Calculated properties

Bi2Si2O7 in C2/m / evGW0@r²SCAN / computed direct gap Eg,dir: 4.071 eV